DFT results

With r2SCAN, we obtain for ordered K0.5Na0.5NbO3 in Pm (-0.75% biaxial strain parallel to (001)) a static permittivity of 62.7. As measured, unstrained K0.5Na0.5NbO3 (alloy, Amm2) has a static permittivity of 420 (ceramic, at 100 kHz).

Calculations on ordered LiMg0.5Zn0.5H3 in R3 (under 12 GPa pressure) with r2SCAN yield a static permittivity of 10.9.

Calculations on Al4NP2As in Pmm2 (uniaxial strain ε = +1% along [001]) with PBEsol (remark: doubtful) yield a static permittivity of 13.0.

With PBEsol, we obtain for ordered ZnIn0.5Ga1.5O4 in R-3m a static permittivity of 11.8.

Calculations on La2YCu3O6 (lanthanum yttrium copper oxide) in C2/m with r2SCAN yield a static permittivity of 11.8.

Calculations on indium oxyfluoride in P21/c with r2SCAN yield a static permittivity of 16.2.

With GAM, we obtain for cesium peroxide in Cmce a static permittivity of 9.2.

With PBEsol, we obtain for SnPb3Cl8 (tin lead chloride) in Cm a static permittivity of 21.2.

Calculations on ordered Ge0.2Si0.8C in I-4 with PBEsol yield a static permittivity of 10.6.

With r2SCAN, we obtain for K2CdSnS4 (potassium cadmium tin sulfide) in C2 a static permittivity of 8.7.

Calculations on K4Li4Te3Se in Pm with PBEsol yield a static permittivity of 9.8.

Calculations on Na2CdGeS4 in I-4 with r2SCAN yield a static permittivity of 7.8.